Computed values

compound	space group	theory	result
WNi6Pt5	Immm	DFT (r2SCAN)	density of states at the Fermi level with spin-orbit coupling 0.91 per eV per atom; cohesive energy including spin-orbit coupling 5.18 eV/atom
NiPt5Cu4	P4/mmm	DFT (r2SCAN)	density of states at the Fermi level with spin-orbit coupling 0.75 per eV per atom; cohesive energy including spin-orbit coupling 4.73 eV/atom
La2Au4Zn5	Fmmm, No. 69	DFT (r2SCAN)	density of states at the Fermi level with spin-orbit coupling 0.39 per eV per atom
Y3Zn4Sn4	Immm	DFT (r2SCAN)	density of states at the Fermi level with spin-orbit coupling 0.29 per eV per atom